monoclinic C₅H₅ClISb [P2₁/m] by DD-r2SCANH => theoretical E_g^dir 2.940 eV
C34H28N4 [C2/m], at 3 GPa by HSE06+D3(BJ) => theoretical E_g^dir 1.667 eV
orthorhombic SNF₃ [Pnma], P = 6 GPa by DFT (r2SCAN) => theoretical E_g^dir 5.266 eV
monoclinic Ba₂SrIn₂As₄ [C2/m] by hybrid DFT (HSE06) => theoretical E_g^dir 0.880 eV
rhombohedral Mg₃Ga₂O₆ [R3m] by evGW@r2SCAN => theoretical E_g^dir 5.367 eV
SbSe2 [C2/m], -2% biaxial strain in the (001) plane by DFT (LDA) => theoretical E_g^dir 0.753 eV
SnPb4S2Te3 [I4mm], +0.8% biaxial strain in the (001) plane by hybrid DFT (HSE06) => theoretical E_g^dir 0.391 eV, E(ε) − E(0) 1.368 meV/atom, avg. in-plane stress (+ = tension) 0.917 GPa
hexagonal PbS [P6₃mc] by optB88-vdW => theoretical E_g^dir 0.318 eV; vs expt.: PbS (rocksalt, Fm-3m): smallest direct gap = 0.41 eV (300 K)